Computed values

We ran DFT-PBEsol on ordered MgHfSb$_{0.5}$As$_{0.5}$ (space group #63) and found that its density of states within about 0.4 eV of the Fermi level is 0.419 states/eV per atom. When Pb$_2$AgCa (space group #129) is calculated with DFT-PBEsol, the shear modulus (Hill average) is 15.46 GPa, the Young's modulus (Hill average) is 41.84 GPa, the elastic constant C11 is 70.90 GPa, the elastic constant C12 is 33.53 GPa, the elastic constant C13 is 38.12 GPa and the elastic constant C33 is 65.71 GPa.